Calculations on an Hf2=O• dangling bond near the a-HfO2/1L WS2 interface (1.2 Å into the a-HfO2 from interface 1) with HISS (remark: one site in one model; a metastable level in HSE06; the glass itself may hold the carrier; the same calculation in HSE06 missed its lab check) yield an Et − EV (+1/0, ML WS2) of 0.14 eV.